DFT-HSE06 predicts that the (001) surface plane of CoGeTe (space group Pbca) (16.5-Å-thick slab) has an ionization potential of 5.26 eV.